We ran r²SCAN+U on SnNi₂O₄ (space group Cmmm, no. 65) and found that its maximum magnetic moment on an individual atom is 1.69 Bohr magnetons, its saturation magnetization is 0.00 T and its FM stabilisation energy against the most favourable competing order is -86 meV per magnetic atom.
When Mo₃C₂H (space group P-62m, no. 189) is calculated with r2SCAN meta-GGA, the maximum magnetic moment on an individual atom is 0.29 Bohr magnetons, the saturation magnetization is 0.27 T, the magnitude of the spin polarization at the Fermi level is 30 % and the FM stabilisation energy against the most favourable competing order is 13 meV per magnetic atom.